compound & symmetry & case & method & result \\
\hline
FeCo$_2$Ni(110) slab & P4mm & t$_{film}$ = 3.5 Å & PBEsol+SOC & electron work function 4.8 eV \\
Rb$_2$SrCdAs$_2$ & P$\bar{4}$m2 & neutral Rb vacancy defect, 24 atoms/cell & DFT-PBEsol & net spin magnetisation per cell 0.999 μB; maximum site-projected spin moment 0.114 μB \\
SrZn$_2$F$_6$ & P$\bar{3}$1m & - & DFT-PBEsol & ε$_∞$ (isotropic average) 2.298; directionally averaged long-wavelength refractive index 1.516; linear birefringence (e-ray index minus o-ray index) -0.027 \\
MoPt$_5$(10$\bar{1}$0) slab & P$\bar{6}$2m & t$_{film}$ = 12.4 Å & r2SCAN+SOC & electron work function 5.3 eV \\
MgZn$_2$S$_3$ & Cm & In substituting for Zn, 1 of 10 replaced & SevenNet-l3i5 (machine-learned potential) & substitution energy 1.0 eV \\
rutile SnO2 & P42/mnm & Zn substituting for Sn, 1 in 8 & DFT-r2SCAN & substitution energy 5.2 eV \\
Sr$_3$CoC$_3$N$_3$ & P6$_3$/m & - & DFT-PBEsol & mean atomic volume 17 Å^3/atom \\
Mg$_4$Sc$_3$Ag & P4/mmm & - & DFT-PBEsol & formation energy per atom -0.1 eV per atom \\